DFT results

compound	case	method	remark	Δns in the atomic sphere relative to the same atom without the defect
melt-quenched amorphous InGaZnO4 (quench rate 3 K/ps)	In atom (with a share of the trapped electrons; neighbours O at 2.19, 2.24, 2.29 and 2.33 Å; H at 1.96 Å; nearest metal In at 2.93 Å; 1.81 Å from the defect) at an O vacancy holding one H (charge -1; as H on metal; the missing O was bonded to 2 In and 1 Zn; nearest metals In at 1.8 Å, In at 1.8 Å, Zn at 2.0 Å, Ga at 3.0 Å and Ga at 3.4 Å)	r²SCAN	a learned potential made the glass; metals trap two of the electrons, and in HSE06 such forms are almost never as stable as charge +1	0.07